Within HSE06@PBE, BaPbHf2O6 in Pmm2 (+2.4% uniaxial strain along [001]) is found to have a theoretical band gap of 5.0 eV. Within LDA, Ga₄Ni₃Pt in R3 (biaxially strained by +1.5% in the (0001) plane) is found to have a theoretical band gap of 0.0 eV. Within PBE, Ge3Sn3N8 in Pm is found to have a theoretical band gap of 0.5 eV. CdMgO₆Sn₂ in Pmn2₁ (+1.5% biaxial strain in (001), no Poisson relaxation) was studied in PBEsol, where its energy relative to the unstrained cell equals 5.804 meV/atom and its mean in-plane stress, positive in tension equals 5.585 GPa.